Computed values

crystal	system	functional	remark	surface reaction barrier from the adsorbed reactant, E_act [eV]	TS energy vs. separated reactants [eV]	reverse barrier from the adsorbed products [eV]
α-cristobalite SiO2(101) with 4.9 single silanols per nm²	reaction O-Mn(iPr-amd)* + NH3 → O-Mn(NH2)* + HiPr-amd (co-reactant's ligand exchange; following O-H* + Mn(iPr-amd)2 → O-Mn(iPr-amd)* + HiPr-amd; the grafted Mn is bonded to one O and one OH of the surface; iPr-amd = N,N'-diisopropylacetamidinato), 1.63 nm² cell	HSE06-D3(BJ)//r²SCAN+rVV10	r2SCAN+rVV10 missed its lab check on barriers; a barrierless path may exist	0.95	0.09	0.04